Simulation summary

| crystal | space group | system | theory | remark | substitution energy [eV] |
|---|---|---|---|---|---|
| Ca4Zn2Al | R-3m | mercury incorporated on the aluminum sublattice (Hg_Al), 1 of 4 replaced | PET-OMAD-S (machine-learned potential) | - | -0.7 |
| minium (trilead tetraoxide) | - | arsenic incorporated on the lead sublattice (As_Pb) (6-fold site), 1 of 12 replaced | DFT-HSE06 | doubtful: it includes the strain energy of another functional's geometry | -0.5 |
| Mo3Te4 | R-3 | cadmium incorporated on the molybdenum sublattice (Cd_Mo), 1 of 12 replaced | PET-OMat-S (machine-learned potential) | - | 1.5 |
| ordered Hf0.4Zr0.6Se1.4Te0.6 | P1 | arsenic incorporated on the selenium sublattice (As_Se) (site 4 of 7), 1 of 14 replaced | rev-vdW-DF2 | doubtful: it includes the strain energy of another functional's geometry | 1.6 |
| ordered YSe0.75S0.25 | Pm-3m | bismuth incorporated on the yttrium sublattice (Bi_Y) (next to 6 Se), 1 of 16 replaced | optB88-vdW | doubtful: it includes the strain energy of another functional's geometry | 3.9 |
| La5Cu2Bi | I4/mcm | tin incorporated on the bismuth sublattice (Sn_Bi), 1 of 4 replaced | DFT-HSE06 | - | 0.4 |
| lanthanum pyrosilicate | P1 | nitrogen incorporated on the oxygen sublattice (N_O) (site 11 of 14), 1 of 28 replaced | DFT-r2SCAN | - | 5.5 |
| ordered In0.2Ga0.2Al0.6N | Cm | germanium incorporated on the aluminum sublattice (Ge_Al) (site 2 of 3), 1 of 9 replaced | PET-MAD-S 1.6 (machine-learned potential) | - | 2.5 |
| A15 Mo3Sn | Pm-3n | Ta substituting for Sn, 1 in 8 | DFT-PBEsol | - | 0.2 |
| 4H-zinc monosulfide | - | tellurium incorporated on the sulfur sublattice (Te_S) (site 1 of 2), 1 of 16 replaced | DFT-HSE06 | - | 1.3 |
| Sc3PdNi2 | P4/mmm | Fe substituting for Ni, 1 in 8 | MACE-MPA-0 (machine-learned potential) | - | 0.7 |
| RuCuAl2 | Fm-3m | cadmium incorporated on the aluminum sublattice (Cd_Al), 1 of 16 replaced | DFT (LDA) | - | 1.7 |
| CaPdIn | P31m | gold incorporated on the palladium sublattice (Au_Pd) (next to 3 Ca and 6 In), 1 of 9 replaced | DFT-PBEsol | - | 0.2 |
| YbCd | Pm-3m | lead incorporated on the cadmium sublattice (Pb_Cd), 1 of 16 replaced | DFT-r2SCAN | - | -0.7 |
| Y4Zn3In | R-3m | aluminum incorporated on the indium sublattice (Al_In), 1 of 4 replaced | DFT-PBEsol | - | 0.2 |
| Y2CI2 | R-3m | nitrogen incorporated on the carbon sublattice (N_C), 1 of 7 replaced | rVV10 | - | -2.2 |
| A15 Mo3Al | - | arsenic incorporated on the molybdenum sublattice (As_Mo), 1 of 24 replaced | r²SCAN-L | doubtful: it includes the strain energy of another functional's geometry | 2.0 |
| MgAu5Bi | P4/mmm | lithium incorporated on the gold sublattice (Li_Au) (12-fold site), 1 of 20 replaced | PET-OMat-S (machine-learned potential) | - | -0.8 |
| CsRb2MgBr5 | Immm | Ba substituting for Rb, 1 in 8 | DFT-PBEsol | doubtful | 0.5 |
| Pb3SSeTe | P3m1 | Br substituting for Se (site 2 of 2), 1 in 6 | DFT (LDA) | doubtful: it includes the strain energy of another functional's geometry | -0.3 |
| CaPt4Ga6 | P-6m2 | palladium incorporated on the platinum sublattice (Pd_Pt) (10-fold site), 1 of 12 replaced | r²SCAN+rVV10 | doubtful: it includes the strain energy of another functional's geometry | 0.4 |
| Hf2Zr7 | P-62m | tantalum incorporated on the zirconium sublattice (Ta_Zr) (11-fold site), 1 of 21 replaced | optPBE-vdW | doubtful: it includes the strain energy of another functional's geometry | 0.5 |
| La5Si3O | P6_3/mcm | chlorine incorporated on the oxygen sublattice (Cl_O), 1 of 4 replaced | DFT-HSE06 | - | 2.2 |
| Sr3Sn2O7 | Cmcm | calcium incorporated on the strontium sublattice (Ca_Sr) (8-fold site), 1 of 6 replaced | MS0 | doubtful: it includes the strain energy of another functional's geometry | 0.1 |
| HfZr4NbN6 | P3m1 | carbon incorporated on the nitrogen sublattice (C_N) (site 5 of 6), 1 of 18 replaced | DFT-r2SCAN | doubtful | 0.9 |
| WRh3 | P6_3/mmc | iron incorporated on the rhodium sublattice (Fe_Rh), 1 of 18 replaced | PET-OMat-S (machine-learned potential) | - | 0.4 |
| ZrV2Te6 | - | bismuth incorporated on the tellurium sublattice (Bi_Te) (next to 2 V and 1 Zr) in a sheet, 1 of 18 replaced | r²SCAN+D3(BJ)-ATM | doubtful: it includes the strain energy of another functional's geometry | 1.2 |
| CoNi3Cu4 | P-4m2 | Mn substituting for Co, 1 in 4 | PET-OMat-S (machine-learned potential) | - | -0.6 |
| MnCo2InN | P2/m | bismuth incorporated on the indium sublattice (Bi_In), 1 of 6 replaced | MACE-MPA-0 (machine-learned potential) | not the ground state | 1.0 |
| Ta5Nb2MoC8 | C2/m | vanadium incorporated on the niobium sublattice, 1 of 4 replaced | MACE-MPA-0 (machine-learned potential) | - | 0.2 |
| D022 niobium trialuminide | - | ruthenium incorporated on the niobium sublattice (Ru_Nb), 1 of 9 replaced | DFT-r2SCAN | - | 0.8 |
| YAu8Al2 | C2/m | zirconium incorporated on the yttrium sublattice (Zr_Y), 1 of 4 replaced | DFT-HSE06 | - | 1.4 |